Calculated properties

MgCl2(0001) on CdTe(111)A, lattice match 3 by r2SCAN+rVV10 → interfacial work of separation 0.196 J/m^2, shortest interfacial contact distance 3.51 Å, potential step due to the interface dipole -0.212 eV
PbTixGe1−xO3 (x = 0.25)/CaSnO3 heterojunction (substrate: NdGaO3(001)) by a dielectric-dependent hybrid + SOC (remark: this method failed a lab check: barrier for electrons) → conduction band lineup (second layer measured from the first layer) 0.956 eV
WSe2(0001) on Te(10-10), lattice match 2 by r2SCAN+rVV10 → interfacial work of separation 0.259 J/m^2, shortest interfacial contact distance 3.45 Å, potential step due to the interface dipole 0.00261 eV
CaI2(0001) on an InS(010) substrate by r2SCAN+rVV10 with HSE06 band edges → valence band lineup (film measured from the substrate) -0.197 eV, conduction band lineup (film measured from the substrate) 2.19 eV
RuAl(110) on Ti-ended Ti2SC(0001) (211 MAX structure) by r2SCAN+rVV10 → interfacial work of separation 4.65 J/m^2, work of adhesion (capped at twice the metal surface energy) 4.65 J/m^2, contact angle 44.0 deg, interlayer distance at the interface 2.29 Å
SbI3(0001) on PbF2(111) by r2SCAN+rVV10 → interfacial work of separation 0.305 J/m^2, shortest interfacial contact distance 3.55 Å, potential step due to the interface dipole -0.273 eV
P63/mmc GaS(0001) on Fm-3m HfO2(111), fit 2 by r2SCAN+rVV10 with HSE06 band edges → valence band lineup (film measured from the substrate) 1.72 eV, conduction band lineup (film measured from the substrate) -1.44 eV
W(110) on YAlO3(100) (orthorhombic perovskite structure) by r2SCAN+rVV10 with HSE06 band edges → Schottky barrier to the conduction band 3.05 eV
V2O5(001) on a CaCrO4(100) substrate by r2SCAN+rVV10 with HSE06 band edges → valence band lineup (film measured from the substrate) -1.59 eV, conduction band lineup (film measured from the substrate) -2.32 eV
TiSi2 on BAs(001) by r2SCAN with HSE06 band edges (remark: this method failed a lab check: a barrier's change between two contacts on one III–V crystal; this method failed a lab check: a barrier's change between two nitrides or other such compounds on Si or Ge) → Schottky barrier to the conduction band 1.27 eV, Schottky barrier to the valence band 0.489 eV
SnO2(100) on a rhombohedral BaTiO3(11-20) substrate by r2SCAN+rVV10 with HSE06 band edges → valence band lineup (film measured from the substrate) -0.408 eV, conduction band lineup (film measured from the substrate) -1.22 eV
Si(110) on La2Si2O7(011) by r2SCAN+rVV10 → interfacial work of separation 0.953 J/m^2, shortest interfacial contact distance 1.71 Å, potential step due to the interface dipole 2.91 eV